We ran r2SCAN on the (221) facet of Os$_{3}$Re in Pm-3m and found that its vacuum work function is 4.82 eV. We ran r2SCAN on Ta$_{4}$Ca$_{3}$O$_{12}$ in Im-3m and found that its volume is 13.1 Å³ per atom. When the (201) facet of α-AlCuCl$_{4}$ is calculated with r²SCAN+rVV10, the specific surface energy is 0.26 J m⁻². When CoHo3O6 in R-3, #148 is calculated with HSE06 (remark: 4f levels left out), the computed E$_{g}$^dir is 4.48 eV. When Mn$_{2}$Tl$_{3}$F$_{7}$ in I4/mmm is calculated with HSE06, the computed energy gap is 3.87 eV. When hexagonal NbSi$_{2}$ is calculated with r2SCAN, the middle principal plasma frequency normalised by the highest is 0.77, the flat-surface absorptance averaged over the solar spectrum is 50 %, the visible light transmission (VLT) at 10 nm film thickness is 16.7 %, the Q$_{LSP}$ (−ε′/ε″) at 555 nm is 0.00, the reflectance at 555 nm is 52 % and the 555 nm reflectivity contrast between light polarizations is 5 points. We ran r2SCAN on the (10-11) facet of ReV$_{2}$C in P6$_{3}$/mmc and found that its specific surface energy is 2.87 J m⁻². When AlLa$_{3}$O in Pm-3m is calculated with r2SCAN, the magnetic moment per atom is 0.00 Bohr magnetons per atom.